First-principles data

Sn4CoFe3 [Im-3m] by r2SCAN meta-GGA (remark: not the ground state; doubtful: it includes the strain energy of another functional's geometry) => formation energy from the elements 0.50 eV per atom
AgAlTe2 [I-42d] by HSE06 hybrid DFT => formation energy from the elements -0.50 eV per atom
InAu4Si [P-1] by HSE06 hybrid DFT (remark: doubtful: it includes the strain energy of another functional's geometry) => formation energy from the elements -0.01 eV per atom
Mo3TaSe8 [Pm] by HSE06+D3(BJ) => formation energy from the elements -0.80 eV per atom
La2CrO6 [C2/c] by DFT (PBEsol) => formation energy from the elements -2.88 eV per atom
MgBa2O3 [C2/c] by MACE-MPA-0 (machine-learned potential) => formation energy from the elements -2.65 eV per atom
Ru3V5 [Cmmm] by r2SCAN meta-GGA => formation energy from the elements -0.37 eV per atom
ordered Ga0.6Al0.4As0.6Sb0.4 [Cm] by PET-MAD-S 1.6 (machine-learned potential) => formation energy from the elements -0.39 eV per atom
W4Ta [I4/m] by r²SCAN-L (remark: doubtful: it includes the strain energy of another functional's geometry) => formation energy from the elements -0.07 eV per atom
SiSb2Te4 [R-3m], 2D slab, 1 ML by rev-vdW-DF2 => formation energy from the elements 0.01 eV per atom
TaZrHfS6 [Cm], 2D slab, 1 ML by r²SCAN+D3(BJ) => formation energy from the elements -1.55 eV per atom
ordered Sn0.3125Ge0.25Si0.4375 [Pm] by DFT (PBEsol) => formation energy from the elements 0.14 eV per atom
Cd3SnSe4 [I-42m] by HSE06 hybrid DFT => formation energy from the elements -0.57 eV per atom
Hf3Se [Cmcm] by PET-OMat-S (machine-learned potential) => formation energy from the elements -0.55 eV per atom
Sr4O3 [P-43m] by DFT (PBEsol) (remark: doubtful: two programs disagree under PBEsol) => formation energy from the elements -2.24 eV per atom
ordered Ba0.25Ca0.75MgPH [I4mm] by DFT (PBEsol) => formation energy from the elements -0.78 eV per atom